[LDA] NaCaP (F-43m, no. 216): ΔHf = -0.87 eV atom⁻¹
[r2SCAN] Mg2La3LuO8 (Amm2, no. 38): ΔHf = -3.46 eV atom⁻¹
[TM] CoPt3Ni12 (P4/mmm, no. 123) (remark: doubtful: it includes the strain energy of another functional's geometry): ΔHf = -0.05 eV atom⁻¹
[rVV10] As5P3 (P1, no. 1), P1 ordered phase, 42% dissimilar pairs: ΔHf = 0.04 eV atom⁻¹
[LDA] Li2CuIn (F-43m, no. 216): ΔHf = -0.23 eV atom⁻¹
[PET-MAD-S 1.6 (machine-learned potential)] Na3PSe4 (Pmn21, no. 31): ΔHf = -0.84 eV atom⁻¹
[r2SCAN] ZnGa3AsTe4 (P1): ΔHf = -0.45 eV atom⁻¹
[PBEsol] Co2Ga3 (P-3m1): ΔHf = -0.30 eV atom⁻¹
[HSE06] C2P2Te3 (Pnma, no. 62) (remark: doubtful: it includes the strain energy of another functional's geometry): ΔHf = 0.93 eV atom⁻¹
[PBEsol] HfZrTi2O8 (P-42m): ΔHf = -3.27 eV atom⁻¹
[PBEsol] Ba3Fe2GeO9 (P-3m1, no. 164): ΔHf = -2.08 eV atom⁻¹
[PET-OMat-S (machine-learned potential)] YCoAl2 (Cmcm, no. 63): ΔHf = -0.54 eV atom⁻¹
[r2SCAN] SmCuGe (P4/nmm, no. 129) (remark: not the ground state; doubtful: it includes the strain energy of another functional's geometry): ΔHf = -0.57 eV atom⁻¹
[r²SCAN+rVV10] BaSrScHfO6 (F-43m, no. 216): ΔHf = -3.40 eV atom⁻¹
[PET-MAD-S 1.6+D3(BJ) (machine-learned potential)] AsS2 (C2, no. 5): ΔHf = -0.21 eV atom⁻¹
[TM] Hf5Se4 (I4/m): ΔHf = -1.04 eV atom⁻¹